ordered In0.2Al0.8N in #44 was studied in PET-OMAD-S (machine-learned potential), where its formation energy per atom equals -1.15 eV per atom.

ordered Cs2.5K0.5As in #187 was studied in DFT-r2SCAN, where its formation energy per atom equals -0.42 eV per atom.

Ba2BiCa2SbSe in #107 was studied in PET-MAD-S 1.6 (machine-learned potential), where its formation energy per atom equals -1.51 eV per atom.

Within DFT (LDA), Co15AgSn4 in P4/mmm (remark: doubtful: it includes the strain energy of another functional's geometry) is found to have a formation energy per atom of 0.21 eV per atom.